DFT results

Compound	Functional	Remark	Calculated Tauc gap [eV]	Refractive index at 633 nm
a-(PbO)0.224(Al2O3)0.088(La2O3)0.088(TeO2)0.6	r2SCAN with HSE06's shift	a learned potential made the glass	3.53	2.116
a-(HfO2)0.57(BaO)0.43	r2SCAN with HSE06's shift	a learned potential made the glass	5.20	1.933
a-(HfO2)0.6(ZrO2)0.4	r2SCAN with HSE06's shift	a learned potential made the glass	5.20	2.145
a-Si0.55Ca0.45O0.547N0.669	r2SCAN with HSE06's shift	a learned potential made the glass	4.37	1.891